Simulation summary

[r2SCAN+D3(BJ)] PtS3SeV in P3m1, opposite spins on successive (0001) layers: density of states within about 0.4 eV of the Fermi level = 0.351 states/eV per atom, largest spin moment on one atom = 1.323 μB, energy relative to the ferromagnetic start = -1.14 meV per V atom